Calculated properties

## Ni2GeSi (P21)
DFT-PBE results
remark: doubtful: it includes the strain energy of another functional's geometry
formation energy: -0.21 eV per atom

## ordered Cd0.2Hg0.8Te (R3m)
DFT-PBEsol results
formation energy: -0.17 eV per atom